[ωB97M-V//ωB97X-D3(BJ)] gaseous TiPh(OMe)3, name: trimethoxo(phenyl)titanium: C 2p share of the orbital emptied by vertical ionization = 94 %, root-mean-square radius of the orbital emptied by vertical ionization = 1.9 Å
[ωB97M-V//ωB97X-D3(BJ)] gaseous MgCp2(OH2), name: aquabis(cyclopentadienyl)magnesium: C 2p share of the orbital emptied by vertical ionization = 98 %, root-mean-square radius of the orbital emptied by vertical ionization = 2.6 Å